gallium nitride, F_i-Mn_Ga pair, charge -1, spin 2, about Cs symmetry, nucleus: Ga with 4 N at 1.89 to 1.96 Å, 3.22 Å from the atom with the most spin, mean of 2 alike | HSE06 hybrid DFT | ⁶⁹Ga quadrupolar coupling constant CQ -13.5 MHz | quadrupolar asymmetry parameter ηQ 0.46 | net unpaired spin inside the atomic Voronoi polyhedron 0.007 electrons | s-orbital spin population in the atom's PAW sphere 0.002 electrons | local p-channel spin population (PAW-sphere projection) 0.003 electrons | d-projected spin magnetization within the atom's PAW sphere 0.002 electrons
β-Ga2O3 (space group C2/m), Au on Ga's site, charge +1, spin 1/2, on the Ga site with 6 O at a mean 2.00 Å, about C1 symmetry, nucleus: Ga with 6 O at 1.91 to 2.19 Å, 3.17 Å from the atom with the most spin | HSE06 hybrid DFT | ⁶⁹Ga quadrupolar coupling constant CQ 16.9 MHz | quadrupolar asymmetry parameter ηQ 0.28 | net unpaired spin inside the atomic Voronoi polyhedron -0.002 electrons | s-orbital spin population in the atom's PAW sphere -0.001 electrons | local p-channel spin population (PAW-sphere projection) -0.001 electrons